Calculated properties

We ran vdW-DF-cx on Au<sub>2</sub>ZnSiSeTe<sub>3</sub> (P1) and found that its calculated smallest direct gap is 0.733 eV.